Calculations on C9H16DyNaO9 (P-1) with r²SCAN+rVV10 yield an elastic stiffness constant C44 of 6.3 GPa, an elastic stiffness constant C55 of 7.4 GPa, an elastic stiffness constant C66 of 12.0 GPa, an elastic stiffness constant C14 of 1.1 GPa, an elastic stiffness constant C15 of -2.6 GPa and an elastic stiffness constant C16 of 1.7 GPa.

Calculations on TbRhGe2 (Immm) with r2SCAN yield a heat of formation of -0.91 eV per atom.

Calculations on C18H18SiSn (P-1) with r²SCAN+rVV10 yield a heat of formation of 0.06 eV per atom.

Calculations on W2O13P3 (P21/c) with r²SCAN+U shifted to the HSE06 gap yield a calculated onset energy in excess of the band gap E_g of 0.17 eV, a lowest photon energy with direct absorption coefficient α_dir ≥ 10 μm⁻¹ of 3.59 eV, a direct absorption coefficient at 589 nm of 0.0057 per μm and an ideal solar cell efficiency for a 0.5 μm thick absorber with direct absorption only of 4.4 %.

With r²SCAN+rVV10, we obtain for InCdCsAs2 (C2/m) a m_e* along b of 0.11 m0, an effective mass of conduction electrons along a direction inclined 2° to the reciprocal lattice vector a* of 0.17 m0 and an effective electron mass at 2° to the c direction of 0.27 m0.

Calculations on SnPd6Ca (P-6m2) with r2SCAN yield a N(E_F) of 0.26 per eV per atom.

With r2SCAN, we obtain for Rh4Cu3Sb (I4/mmm) a Rh 4d PDOS at E_F (states/eV/Rh atom) of 1.53, a Cu 3d PDOS at E_F (states/eV/Cu atom) of 0.62, a Sb 5s PDOS at E_F (states/eV/Sb atom) of 0.029 and a Sb 5p PDOS at E_F (states/eV/Sb atom) of 0.13.

With r2SCAN, we obtain for Ca2In8Al (P4/mmm) a mean Bader charge on calcium atoms of 1.31 e, a mean Bader charge on indium atoms of -0.39 e and a mean Bader charge on aluminum atoms of 0.48 e.